Calculated properties

compound; system; theory; remark; result
clean (1̄11) face of ZrO₂ in the monoclinic phase; "surface O atom (bonded to 3 Zr, and to Si of the adsorbate; 0.6 Å below the adsorbate-free surface's top heavy atom) beside intact adsorbed SiH3(NiPr2), surface concentration Γ = 0.75 nm⁻²"; HSE06 ΔSCF on r2SCAN+rVV10 geometries; its lab check passed, but had no case like this; "O 1s binding energy (referenced to the vacuum level of the adsorbate-free surface, calibrated to one measured line) 535.96 eV; O 1s chemical shift referenced to the substrate's own O 1s line 0.78 eV"
a-Ta₂O₅ with OH coverage of 4.7 nm⁻²; "surface O atom (bonded to 2 Ta; 2.0 Å below the adsorbate-free surface's top heavy atom) beside the adsorbed product of the step O-H* + O-AlEt2* → (O)2AlEt* + C2H6 (earlier: AlEt3 monomer binds at O-H and loses Et as C2H6), surface concentration Γ = 0.79 nm⁻²"; PBEsol ΔSCF on r2SCAN+rVV10 geometries; "its lab check passed, but had no case like this; one small patch, and a learned potential made the glass; the surface is metastable, as it has a lower form; the product may have lower forms"; "O 1s binding energy (referenced to the vacuum level of the adsorbate-free surface, calibrated to one measured line) 535.02 eV; O 1s chemical shift referenced to the substrate's own O 1s line -0.32 eV"
clean (010) surface of β-Ga₂O₃; "surface O atom (bonded to 2 Ga, and to Si of the adsorbate; 0.2 Å above the adsorbate-free surface's top heavy atom) beside reacted SiMe3Cl (split into C3H9Si (on O) and Cl (on Ga)), surface concentration Γ = 0.73 nm⁻²"; HSE06 ΔSCF on r2SCAN+rVV10 geometries; "its lab check passed, but had no case like this; the surface is metastable, as it has a lower form; other products may be lower"; "O 1s binding energy (referenced to the vacuum level of the adsorbate-free surface, calibrated to one measured line) 537.45 eV; O 1s chemical shift referenced to the substrate's own O 1s line 1.15 eV"
a-Al₂O₃ with OH coverage of 7.2 nm⁻²; "surface O atom (bonded to H and 2 Al; donating an H bond to O; 3.4 Å below the adsorbate-free surface's top heavy atom) beside intact adsorbed Hf(MeCp)2Me(OMe), surface concentration Γ = 0.45 nm⁻²"; HSE06 ΔSCF on r2SCAN+rVV10 geometries; "its lab check passed, but had no case like this; one small patch, and a learned potential made the glass; the surface is metastable, as it has a lower form; a bond of the surface opens"; "O 1s binding energy (referenced to the vacuum level of the adsorbate-free surface, calibrated to one measured line) 536.77 eV; O 1s chemical shift referenced to the substrate's own O 1s line 0.78 eV"
dimerized (100) face of Si₀.₅Ge₀.₅, each dimer carrying OH on its silicon atom and H on its germanium atom, with the OH groups zigzagging from side to side along the row; "surface O atom (bonded to Si, and to W of the adsorbate; 0.1 Å below the adsorbate-free surface's top heavy atom) beside the adsorbed product of the step O-H* + WF6 → O-WF5* + HF, surface concentration Γ = 0.82 nm⁻²"; HSE06 ΔSCF on r2SCAN+rVV10 geometries; "its lab check passed, but had no case like this; one random arrangement of the alloy; the product may have lower forms; less sure, as electrons probably drifted into a level that the hole pulls down"; O 1s binding energy (referenced to the vacuum level of the adsorbate-free surface, calibrated to one measured line) 536.59 eV
clean hexagonal La₂O₃(0001); "surface O atom (bonded to 3 La, and to C of the adsorbate; 0.4 Å above the adsorbate-free surface's top heavy atom) beside intact adsorbed acetylacetone (enol), surface concentration Γ = 0.83 nm⁻²"; HSE06 ΔSCF on r2SCAN+rVV10 geometries; "its lab check passed, but had no case like this; at best metastable, as a reacted form is lower; a little less sure, as it converged slowly"; O 1s binding energy (referenced to the vacuum level of the adsorbate-free surface, calibrated to one measured line) 535.21 eV
α-cristobalite SiO₂ (101) with silanol number αOH = 4.9 nm⁻² (single silanols); "surface O atom (bonded to H and Si, and to Hf of the adsorbate; level with the adsorbate-free surface's top heavy atom) beside the adsorbed product of the step O-HfCl3* + Me2NNH2 → O-HfCl2(NHNMe2)* + HCl (earlier: HfCl4 binds at O-H and loses Cl as HCl), surface concentration Γ = 0.61 nm⁻²"; HSE06 ΔSCF on r2SCAN+rVV10 geometries; "its lab check passed, but had no case like this; the product may have lower forms"; "O 1s binding energy (referenced to the vacuum level of the adsorbate-free surface, calibrated to one measured line) 539.20 eV; O 1s chemical shift referenced to the substrate's own O 1s line 1.25 eV"
bare monoclinic HfO2(001); "O atom (in C5HF6O2; bonded to C, and to 2 Hf of the surface) of reacted hexafluoroacetylacetone (enol) (split into C5HF6O2 (on Hf and O) and H (on O)), coverage 0.95 per nm²"; HSE06 ΔSCF on r2SCAN+rVV10 geometries; "its lab check passed, but had no case like this; the surface is metastable, as it has a lower form; other products may be lower"; "O 1s binding energy (referenced to the vacuum level of the adsorbate-free surface, calibrated to one measured line) 537.28 eV; O 1s chemical shift referenced to the substrate's own O 1s line 1.23 eV"
hydroxyl-terminated bixbyite In₂O₃(111) with 3.4 bridging OH groups per square nanometer; "O atom (in C2H3O2; bonded to C, and to In of the surface; accepting an H bond from O) of reacted acetic acid (split into C2H3O2 (on In) and H (on O)), surface concentration Γ = 0.56 nm⁻²"; PBEsol ΔSCF on r2SCAN+rVV10 geometries; other products may be lower; "O 1s binding energy (referenced to the vacuum level of the adsorbate-free surface, calibrated to one measured line) 536.41 eV; O 1s chemical shift referenced to the substrate's own O 1s line 2.35 eV"
hydroxylated wurtzite ZnO(0001) surface with 5.6 OH per nm² in bridge sites; "surface O atom (bonded to 2 H and Zn; donating 2 H bonds to O; 0.6 Å above the adsorbate-free surface's top heavy atom) beside reacted HCOOH (split into OH (on Zn) and CHO (on O and Zn)), surface concentration Γ = 0.92 nm⁻²"; HSE06 ΔSCF on r2SCAN+rVV10 geometries; "the slab has an unscreened polarization field; the slab's own field lowers the top's lines by roughly 0.2 eV against the substrate's; other products may be lower"; "O 1s binding energy (referenced to the vacuum level of the adsorbate-free surface, calibrated to one measured line) 536.26 eV; O 1s chemical shift referenced to the substrate's own O 1s line 3.15 eV"
H/Si(100)-(2×1) (1 ML, one H per dimer atom); "O atom (in C5H7NiO2; bonded to C and Ni; one of 2 alike) of the adsorbed product of the step Si-H* + Ni(acac)2 → Si-Ni(acac)* + Hacac, surface concentration Γ = 0.85 nm⁻²"; r2SCAN ΔSCF on r2SCAN+rVV10 geometries; "its lab check passed, but had no case like this; the product may have lower forms"; O 1s binding energy (referenced to the vacuum level of the adsorbate-free surface, calibrated to one measured line) 535.80 eV
clean MgO(100) slab; O atom (bonded to C, and to 4 Mg of the surface) of intact adsorbed Mo(CO)6, surface concentration Γ = 0.71 nm⁻²; HSE06 ΔSCF on r2SCAN+rVV10 geometries; "its lab check passed, but had no case like this; a bond of the surface opens"; "O 1s binding energy (referenced to the vacuum level of the adsorbate-free surface, calibrated to one measured line) 535.97 eV; O 1s chemical shift referenced to the substrate's own O 1s line 2.28 eV"
W(110)-(2×1)-O (θ = 1/2, 3-fold hollow sites); "O atom (in CO; bonded to C) of reacted Mo(CO)6 (split into C5MoO5 (on O) and CO (on W)), surface concentration Γ = 0.88 nm⁻²"; RPBE ΔSCF on r2SCAN+rVV10 geometries; "its lab check passed, but had no case like this; other products may be lower"; binding energy of the O 1s photoemission line (zero at the Fermi level, calibrated using one measured line) 531.13 eV
hydroxylated rutile SnO2(110), with 4.7 terminal OH and 4.7 bridging OH per nm²; "surface O atom (bonded to 2 Sn, and to Sn of the adsorbate; 0.7 Å below the adsorbate-free surface's top heavy atom) beside the adsorbed product of the step O-H* + O-Sn(NMe2)3* → (O)2Sn(NMe2)2* + HNMe2 (earlier: Sn(NMe2)4 binds at O-H and loses NMe2 as HNMe2), coverage 0.78 per nm²"; r2SCAN ΔSCF on r2SCAN+rVV10 geometries; "its lab check passed, but had no case like this; the product may have lower forms"; "O 1s binding energy (referenced to the vacuum level of the adsorbate-free surface, calibrated to one measured line) 536.52 eV; O 1s chemical shift referenced to the substrate's own O 1s line 0.51 eV; ΔBE_initial(O 1s) vs. substrate peak 0.45 eV; final-state term of ΔEB(O 1s) relative to the substrate peak 0.06 eV"
o-Hf₀.₅Zr₀.₅O₂ layer with TiN(111) contacts on both sides and a surplus of 5.6 O atoms per nm²; "O atom (bonded to 1 Ti at 1.91 Å and 2 Zr at 2.01 to 2.13 Å; 2.5 Å from the defect's centre; 1.9 Å into the orthorhombic Hf0.5Zr0.5O2 from the electrode's outer plane that the polarization points away from) at interstitial O (1.5 Å into the orthorhombic Hf0.5Zr0.5O2 from the electrode's outer plane that the polarization points away from) in a stack"; PBEsol ΔSCF on r2SCAN geometries; "atoms' shifts narrowly missed their lab check; one small model of the interface; the oxide has a head-to-head domain wall; includes a wider rearrangement of the stack; atoms move off their sites; the oxide's binding energies are probably too high"; O 1s CEBE (zero at EF, scale calibrated to one measured line) 530.26 eV
clean GaN(101̄0) slab; O atom (bonded to 3 Ga of the surface) of reacted W(CO)6 (split into C6O5W (on Ga and N) and O (on Ga)), surface concentration Γ = 1.01 nm⁻²; r2SCAN ΔSCF on r2SCAN+rVV10 geometries; "its lab check passed, but had no case like this; other products may be lower"; O 1s binding energy (referenced to the vacuum level of the adsorbate-free surface, calibrated to one measured line) 535.87 eV
Ge(100)-(2×1), with one OH and one H on each dimer, and every OH on the same side of the row; "surface O atom (bonded to H and Ge, and to Hf of the adsorbate; level with the adsorbate-free surface's top heavy atom; one of 2 alike) beside intact adsorbed HfCl4, coverage 0.78 per nm²"; HSE06 ΔSCF on r2SCAN+rVV10 geometries; "its lab check passed, but had no case like this; at best metastable, as a reacted form is lower"; O 1s binding energy (referenced to the vacuum level of the adsorbate-free surface, calibrated to one measured line) 536.81 eV
OH-terminated 4H-SiC(0001) (one OH per surface Si atom); "surface O atom (bonded to Si, and to Ti of the adsorbate; level with the adsorbate-free surface's top heavy atom) beside the adsorbed product of the step O-H* + Ti(NMe2)4 → O-Ti(NMe2)3* + HNMe2, surface concentration Γ = 1.02 nm⁻²"; PBEsol ΔSCF on r2SCAN+rVV10 geometries; "its lab check passed, but had no case like this; an idealized termination; the product may have lower forms"; O 1s binding energy (referenced to the vacuum level of the adsorbate-free surface, calibrated to one measured line) 535.10 eV
a-InGaZnO₄ with OH coverage of 6.9 nm⁻²; "surface O atom (bonded to Ga, Zn and In, and to In of the adsorbate; 2.0 Å below the adsorbate-free surface's top heavy atom) beside the adsorbed product of the step O-In(acac)2* + H2O → O-In(OH)(acac)* + Hacac (earlier: In(acac)3 binds at O-H and loses acac as Hacac), surface concentration Γ = 0.86 nm⁻²"; r2SCAN ΔSCF on r2SCAN+rVV10 geometries; "its lab check passed, but had no case like this; one small patch, and a learned potential made the glass; the surface is metastable, as it has a lower form; the product may have lower forms"; "O 1s binding energy (referenced to the vacuum level of the adsorbate-free surface, calibrated to one measured line) 535.01 eV; O 1s chemical shift referenced to the substrate's own O 1s line 0.46 eV; ΔBE_initial(O 1s) vs. substrate peak 0.28 eV; final-state term of ΔEB(O 1s) relative to the substrate peak 0.18 eV"
bare rutile TiO2(110); "O atom (in C5HF6O2; bonded to C, and to Ti of the surface; one of 2 alike) of reacted hexafluoroacetylacetone (enol) (split into C5HF6O2 (on Ti) and H (on O)), coverage 0.87 per nm²"; r2SCAN ΔSCF on r2SCAN+rVV10 geometries; "its lab check passed, but had no case like this; other products may be lower"; "O 1s binding energy (referenced to the vacuum level of the adsorbate-free surface, calibrated to one measured line) 537.77 eV; O 1s chemical shift referenced to the substrate's own O 1s line 1.71 eV; ΔBE_initial(O 1s) vs. substrate peak 0.69 eV; final-state term of ΔEB(O 1s) relative to the substrate peak 1.02 eV"
zinc-blende ZnS(110), with one H2S for each top Zn, a third of them split into SH and H; O atom (bonded to S and Zn of the surface) of reacted O3 (split into HO2 (with H from the slab, on S) and HOS (with SH from the slab, on Zn)), coverage 0.82 per nm²; r2SCAN ΔSCF on r2SCAN+rVV10 geometries; "its lab check passed, but had no case like this; the surface is metastable, as it has a lower form; other products may be lower"; O 1s binding energy (referenced to the vacuum level of the adsorbate-free surface, calibrated to one measured line) 537.59 eV
adsorbate-free Pd(111); "O atom (in CO; bonded to C) of reacted Mo(CO)6 (split into C5MoO5 (on Pd) and CO (on Pd)), surface concentration Γ = 0.95 nm⁻²"; RPBE ΔSCF on r2SCAN+rVV10 geometries; "its lab check passed, but had no case like this; other products may be lower"; binding energy of the O 1s photoemission line (zero at the Fermi level, calibrated using one measured line) 530.76 eV
bare Pt(111); "O atom (bonded to H and C; donating an H bond to O) of intact adsorbed hexafluoroacetylacetone (enol), coverage 0.94 per nm²"; RPBE ΔSCF on r2SCAN+rVV10 geometries; its lab check passed, but had no case like this; binding energy of the O 1s photoemission line (zero at the Fermi level, calibrated using one measured line) 531.99 eV